the product complex (PC) for the ligand exchange W(CH3)3Br2(g) + Al(CH3)3(g) → W(CH3)4Br(g) + Al(CH3)2Br(g) (multiplicity: doublet) was studied in ωB97X-D3(BJ), where its Al-Br distance (bond that the reaction forms) equals 2.42 Å and its Al-Br Mayer bond order (bond that the reaction forms) equals 0.66.